First-principles data

Q: What does HSE06+D3 give for Pt2SnSSe5 in P3m1, No. 156?
A: The volume is 22.3 A^3/atom.